1. amorphous mixed oxide of indium, gallium and zinc in the atomic proportions 4:2:3, O atom (bonded to 3 In; 1.78 Å from the defect) at interstitial H (charge +1; as a hydroxyl; nearest metals Zn at 2.3 Å, Zn at 2.4 Å, Zn at 2.8 Å, In at 2.9 Å and Zn at 2.9 Å): DFT (r2SCAN) (remark: not checked against measurements; a learned potential made the glass; without the cell's charged background, about 0.2 eV higher per unit of positive charge; with the core hole its sign may differ) initial-state oxygen 1s core-electron binding energy minus its mean value in the film without defects 0.05 eV, O 1s binding energy shift without final-state effects, relative to the same atom in the absence of the defect 0.23 eV
2. H2* → 2 H* on F-precovered Mo(110) (7.1 F/nm²), A = 1.12 nm²: harmonic transition-state theory on optB88-vdW//rev-vdW-DF2 (remark: the same calculation in rev-vdW-DF2 missed its lab check on clean surfaces' barriers; the saddle has no imaginary mode on a rigid slab; the saddle is mainly another motion than the bond's breaking) log10 of the reverse rate coefficient in s⁻¹ per surface site at 300 °C, for unit coverages of the reacting species 5.9, log10 of the unblocked reaction probability per gas-surface encounter at 300 °C (no blocking by the layer) -2.6
3. a-InGaZnO4 (cooling rate 3 K/ps), O atom (bonded to 2 In, 1 Ga and 1 Zn at 1.90 to 2.25 Å), defect-free quenched configuration #7: r2SCAN with semicore states (remark: such values missed their lab check; a learned potential made the glass) ¹⁷O QCC (C_Q) 4.29 MHz
4. gas-phase reaction Al(OtBu)3 → Al(OtBu)2 + OtBu: CCSD(T)//PBE0-D3(BJ) (remark: not checked against measurements) bond dissociation enthalpy, ΔH_298 498.8 kJ/mol
5. amorphous mixed oxide of indium, gallium and zinc in the atomic proportions 1:3:6, Zn atom (bonded to 5 O; 3.40 Å from the defect) at interstitial H (charge -1; as H on metal; nearest metals Zn at 1.6 Å, Zn at 1.7 Å, Ga at 2.3 Å, Zn at 2.9 Å and Zn at 3.0 Å): HSE06 on r2SCAN geometries (remark: such values missed their lab check; a learned potential made the glass; usually not the lowest form at this charge) ⁶⁷Zn C_Q 8.1 MHz
6. trigonal Pt2In3 (P-3m1), r2SCAN-relaxed structure: HSE06 + Boltzmann transport with a constant mean free path (remark: not checked against measurements) transverse ordinary magnetoresistance Δρ/ρ_0 (three-axis mean, B × mean free path = 100 T·nm) 1.0 %, transverse ordinary magnetoresistance Δρ/ρ_0 (three-axis mean, B × mean free path = 1000 T·nm) 29 %, orbital LMR at B × MFP = 100 T nm (mean of three axes) 0.47 %, orbital LMR at B × MFP = 1000 T nm (mean of three axes) 10 %
7. FSG (SiOF) with 7 at.% F (modeled as Si36F8O68), reaction Si-F + HCl → Si-Cl + HF of one molecule with one Si-F bond, one representative 1.57 Å bond, attacked Si coordinated by 1 F and 3 O, leaving F by 1 Si: transition-state theory on r2SCAN+rVV10 (remark: not checked against measurements; the glass is a bond-switching model; no tunnelling or back reaction) base-10 logarithm of the ZPE-inclusive rate prefactor in s⁻¹ at 25 °C 11.9, intrinsic rate constant at 400 °C with the molecule in place at the bond (log10 of the value in s⁻¹) -3.3, log₁₀ of the pseudo-first-order rate constant per bond in s⁻¹, in equilibrium with gas at 1 bar and 400 °C -6.1, base-10 logarithm of the ZPE-inclusive rate prefactor in s⁻¹ at 400 °C 11.3, intrinsic rate constant at 900 °C with the molecule in place at the bond (log10 of the value in s⁻¹) 2.7, log₁₀ of the pseudo-first-order rate constant per bond in s⁻¹, in equilibrium with gas at 1 bar and 900 °C -1.1
8. non-polar orthorhombic HfO2 (space group Pbcn) doped with 12.5 cat.% Ti, cell and ions relaxed to zero stress, single Hf28Ti4O64 SQS cell: r2SCAN+rVV10 mean atomic charge of Ti from Bader analysis 2.38 e, mean atomic charge of Hf from Bader analysis 2.74 e, mean atomic charge of O from Bader analysis -1.35 e
9. surface reaction Ti(C2H4)F3_ads → TiF3_ads + C2H4_ads on Al3Ti(110), Al termination: RPBE//rev-vdW-DF2 (remark: this method puts whole depositions too far uphill) ΔE_r (each adsorbed species calculated separately) 0.69 eV
10. dissociation of adsorbed RuF into adsorbed Ru and F on Ru(0001) with 11.8 preadsorbed O atoms per nm², A = 1.02 nm²: r2SCAN+rVV10//rev-vdW-DF2 (remark: the same calculation in rev-vdW-DF2 missed its lab check on clean surfaces' barriers) activation barrier relative to the adsorbed reactant 1.12 eV, ΔE_TS relative to the clean surface (gas-phase reference for both) 1.17 eV
11. gas-phase reaction CuBr2 → CuBr + Br: r2SCAN-D4//PBE0-D3(BJ) bond dissociation enthalpy, ΔH_298 266.0 kJ/mol
12. F-atom loss on electron ionization of gaseous SnF2Cl2 (products: SnFCl2⁺ + F + 2 e⁻): r2SCAN-D4//ωB97X-D3(BJ) (remark: not checked against measurements) thermochemical onset at 0 K 13.67 eV
13. (2×1) reconstruction of clean Si(001), band of the Si-H stretch of SiH bonded to three Si (one mode per cell) at the reacting site after the step Ge2H6(g) → Ge2H5* + H* (at neighbouring atoms of two dimers in one row (bare Si and bare Si)), simulation cell of 2.4 nm²: r2SCAN+rVV10 (remark: the product may have lower forms) harm. freq. 2137 1/cm, Morse estimate of the anharmonic vibrational wave number 2056 1/cm, ν̃_harm with H replaced by ²H 1538 1/cm
14. zinc-blende GeSi (F-43m), interstitial Au: DFT (r2SCAN) (remark: the spin is unsure; a lower state may be missing) number of unpaired electrons (q = +1) 0.0, number of unpaired electrons (q = 0) 1, μ_Au in the PAW sphere at defect charge state q = 0 0.13 μ_B
15. H2O2/AlN(10-10) adsorption system with a bare substrate, coverage 1.08 per nm², reacted: split into O2 (on Al) and 2 × H (on N), 2 O-H bonds opened: HSE06-D3//r2SCAN+rVV10 (remark: not checked against measurements; other products may be lower) reactive adsorption energy relative to the gas-phase molecule (negative = exothermic) -4.28 eV
16. reaction Ni(Me-amd)* + H* → Ni* + HMe-amd* on Ni(111), HMe-amd: N,N'-dimethylacetamidine, Me-amd: N,N'-dimethylacetamidinate: harmonic transition-state theory on optB88-vdW//rev-vdW-DF2 (remark: the same calculation in rev-vdW-DF2 missed its lab check on barriers) log10 of the forward rate constant in site⁻¹ s⁻¹ at 200 °C and unit coverages 1.3, log10 of the forward rate constant in site⁻¹ s⁻¹ at 300 °C and unit coverages 3.5, log10 of the forward rate constant in site⁻¹ s⁻¹ at 400 °C and unit coverages 5.0, log10 of the reverse rate coefficient in s⁻¹ per surface site at 300 °C, for unit coverages of the reacting species 9.6
17. [Zr(C2H5O7P2)(OH)(H2O)4] dissolved in water, dodecahedral, singlet, ligand bound by 3 phosphoryl O, protonated at alcohol O and phosphoryl O; ligand, in any protonation state: 1-hydroxyethane-1,1-diphosphonate: B3LYP-D4/C-PCM with no outer waters highest harmonic frequency 3819 1/cm
18. bixbyite In2O3 (Ia-3), Al on In's site, S6-symmetric In site, charge +2, no free-carrier scattering: HSE06 (partly with r2SCAN force constants) + T-matrix and Boltzmann transport (remark: the same calculation in r2SCAN missed its lab check on dopants that give free carriers; the defect's scattering is probably a little low; rough, as it's largely extrapolated to long waves; rough, as an atom is too loosely held to be harmonic) lattice part of the thermal conductivity at 300 K with 1 × 10²¹ defects per cm³ 3.07 W m-1 K-1
19. cubic carbon (C) (Fd-3m), biaxial tension, ε_xx = ε_yy, σ_zz = 0, z ⊥ (110): DFT (r2SCAN) minimum acoustic tensor eigenvalue ρv² under 14% biaxial strain 14.0 GPa
20. YAl3N4 (Cm), In on Y's site, an ordered alloy: DFT (r2SCAN) Q_Bader(In), q = 0 1.50 e
21. cubic ruthenium monosilicide (RuSi) (Pm-3m), tensile axis ∥ [110], all other σ_ij = 0: DFT (r2SCAN) ΔV/V_0 at 1% tensile strain 0.3 %, ΔV/V_0 at 2.5% tensile strain 0.9 %, ΔV/V_0 at 5% tensile strain 2.1 %
22. beta-Ga2O3 (C2/m), N on O's site next to a vacancy of O, charge 0, spin 1/2, on the O site with 3 Ga at a mean 1.91 Å and the O site with 4 Ga at a mean 2.01 Å, about Cs symmetry, nucleus: O with 4 Ga at 1.88 to 2.07 Å, 1.88 Å from the atom with the most spin: hybrid DFT (HSE06) (remark: this charge is never the stable one) local p-channel spin population (PAW-sphere projection) 0.033 electrons
23. Ga dangling bond back-bonded to three As atoms near the Al2O3/In0.5Ga0.5As(110) interface, d = 1.1 Å into In0.5Ga0.5As, measured from interface 1 (Al2O3 on the upper (110) face of In0.5Ga0.5As): HISS (remark: one site in one model; one charge is only metastable; the same calculation in HSE06 failed its lab check on Si and SiC) +1/0 CTL relative to the In0.5Ga0.5As VBM 1.18 eV, +1/-1 CTL relative to the In0.5Ga0.5As VBM 1.12 eV, 0/-1 CTL relative to the In0.5Ga0.5As VBM 1.06 eV
24. free-standing (-111) slab of monoclinic (P21/c) Hf0.5Zr0.5O2 with 8 cation layers, layered Hf/Zr ordering, 4 adsorbed H2O per face, 44 Å² surface cell: PBEsol on r2SCAN+rVV10 geometries (remark: the same calculation in r2SCAN+rVV10 missed its lab check) surface energy per unit area (mean of both faces, relative to the crystal and free H2O at 0 K) -0.52 J m⁻², ΔE per adsorbed H2O with respect to the clean film (negative when adsorption is favored) -1.125 eV
25. monoclinic hafnium oxide (P2_1/c), Mo interstitial, total magnetic moment 1 μB for q = +3 and 2 μB for q = +2, metastable configuration at q = +2: HSE06 + one-dimensional multiphonon theory (remark: a lower electronic state was found; other routes probably dominate; such values missed their lab check badly, and real capture can be far faster) σ_n (direct multiphonon, 300 K, q = +3) 1.5e-17 cm², σ_n (direct multiphonon, 150 K, q = +3) 1.1e-17 cm², σ_n (direct multiphonon, 450 K, q = +3) 3.2e-17 cm², electron trapping coefficient at 300 K via direct multiphonon emission, trap charge state +3 prior to capture 1.4e-10 cm³/s, E_a of the electron capture cross section around 300 K, defect initially in charge state +3 0.03 eV
26. the reaction Ir(hfac)(CO)* → Ir(CO)* + hfac* on Ir(211), hfac: hexafluoroacetylacetonate: rev-vdW-DF2 (remark: this method missed its lab check; no saddle was found on the path) maximum energy along the proposed reaction path, relative to the adsorbed reactant 0.26 eV
27. gas-phase reaction SnH3(OEt) → SnH2 + EtOH: transition-state theory on CCSD(T)//PBE0-D3(BJ) (remark: not checked against measurements) common logarithm of the unimolecular rate coefficient in the high-pressure limit (s⁻¹), 200 °C -8.0, common logarithm of the unimolecular rate coefficient in the high-pressure limit (s⁻¹), 300 °C -4.2, common logarithm of the unimolecular rate coefficient in the high-pressure limit (s⁻¹), 400 °C -1.5
28. gas-phase dissociation SiCl(OMe)3⁻ → Si(OMe)3⁻ + Cl: ωB97M-V//ωB97X-D3(BJ) (remark: not checked against measurements; the ion is at best metastable) E_diss at 0 K 2.94 eV
29. CH2NH* → CHNH* + H* on Al/Rh-terminated RhAl(110): r2SCAN+rVV10//rev-vdW-DF2 (remark: the same calculation in rev-vdW-DF2 missed its lab check) activation barrier relative to the adsorbed reactant 0.22 eV, E_TS − E(gas-phase reactant) -1.31 eV
30. the gas-phase dissociation CF3CH=CF2⁺ → CF2CHCF2 + F⁺, parent molecule: 1,1,3,3,3-pentafluoropropene: ωB97M-V//ωB97X-D3(BJ) (remark: not checked against measurements) E_diss at 0 K 11.88 eV
31. wurtzite GaN with Sr on 12.5% of the cation sites and Ge on 12.5% of the cation sites, stress-free, one quasi-random Ga36Sr6Ge6N48 cell, single domain: DFT-LDA (remark: the same calculation in r2SCAN+rVV10 missed its lab check) piezoelectric tensor component d33 3.9 pm/V, piezoelectric tensor component d31 -1.8 pm/V, piezoelectric tensor component d15 -4.7 pm/V, effective thin-film piezoelectric constant d33,f, clamped in plane, along c 2.65 pm/V
32. amorphous Al2O3 with 7.2 OH groups/nm², O atom (bonded to H and C, and to Al of the surface) of intact adsorbed tBuOH, adsorption density 0.90 nm⁻²: PBEsol ΔSCF on r2SCAN+rVV10 geometries (remark: one small patch, and a learned potential made the glass; the surface is metastable, as it has a lower form) O 1s binding energy (referenced to the vacuum level of the adsorbate-free surface, calibrated to one measured line) 539.24 eV, O 1s relative binding energy (substrate line set to zero) 3.20 eV